Simulation summary

We ran r2SCAN meta-GGA on titanium on Al sites in the Al3Sc(111) / N-terminated TiN(111) coincidence interface (areal solute density 1/0.87 nm⁻², commensurate 1:4 surface cells, θ = 0°, ε(TiN) = -3.4%, -3.4%) (remark: not checked against measurements; an idealized interface, with no sites tried inside the TiN; the conductor would break within itself first) and found that its substitutional-solute segregation energy to the Al3Sc fracture surface from bulk Al3Sc (negative for favorable segregation) is 0.03 eV.